Computed values

1. CoPbO6At (P312), neutral H interstitial, 27-atom cell, from the pure elements: GGA-PBEsol (remark: doubtful: the cell isn't fully relaxed) formation energy E$_f$ 2.21 eV
2. Rb3KZn2Sn2 (Pm), Cs substituting for Rb (site 3 of 3), 1 in 12: TPSSh calculated maximum bandgap in the neighbourhood of the Fermi energy 0.945 eV, calculated E$_{LUMO}$ − E$_{HOMO}$ 0.945 eV
3. Cr$_3$PdN (No. 166), copper at the palladium position, 1 out of 7: GGA-PBEsol density of electronic states g(E) within roughly 0.4 eV on either side of the Fermi level 1.263 states/eV per atom, spin polarisation near the Fermi level -0.07 %, net magnetic moment of the simulation cell (spin only) 0.117 μB
4. AgIn$_5$S$_4$Se$_4$ (No. 111), neutral sulfur on the selenium site, supercell size: 28 atoms: HSE06 hybrid DFT calculated maximum bandgap in the neighbourhood of the Fermi energy 1.195 eV, calculated E$_{LUMO}$ − E$_{HOMO}$ 1.195 eV
5. Zr$_2$TaGe$_6$(001) slab (No. 21), 20.8 Å thick: HSE06 hybrid DFT density of electronic states g(E) within roughly 0.2 eV on either side of the Fermi level 0.288 states/eV per atom
6. K$_2$SnZrSe$_4$ (No. 10), indium at the zirconium position, 1 out of 4: PET-MAD-S 1.6+D3(BJ) (machine-learned potential) ΔE$_{sub}$ 2.78 eV
7. AuIn$_8$(100) slab (No. 139), 9.8 Å thick: HSE06 hybrid DFT density of electronic states g(E) within roughly 0.2 eV on either side of the Fermi level 0.314 states/eV per atom
8. TiCoSi (No. 189), manganese at the titanium position, 11.1% Mn doping: GGA-PBEsol density of electronic states g(E) within roughly 0.4 eV on either side of the Fermi level 0.736 states/eV per atom, spin polarisation near the Fermi level -2.14 %, net magnetic moment of the simulation cell (spin only) 2.458 μB, largest on-site spin moment 2.328 μB
9. ordered BiSbSe$_{0.5}$Te$_{2.5}$ (No. 44): SevenNet-0 (machine-learned potential) highest Γ-point phonon frequency of the simulation cell 124.2 cm^-1
10. ordered In$_{0.6}$Al$_{0.4}$P$_{0.8}$As$_{0.2}$ (No. 44): HSE06 hybrid DFT calculated band gap 2.02 eV
11. Pd9NiSn2 (P4/mmm), Pb substituting for Sn, 1 in 4: WC (remark: doubtful: the cells may be in different spin or electronic states, so their differences needn't come from the stated change) net magnetic moment of the simulation cell (spin only) 2.322 μB
12. Co$_3$Cu(110) slab (No. 123), 3.5 Å thick: GGA-PBEsol avg. NN distance r$_{NN}$ 2.342 Å, film thickness (nucleus to nucleus) 1.803 Å, shortest interatomic distance 2.311 Å